First-principles data

Formula & Space group & Theory & Calculated E$_{g}$^dir [eV] \\
\hline
AlIrLi$_{2}$O$_{4}$ & P2/m & LDA & 1.658 \\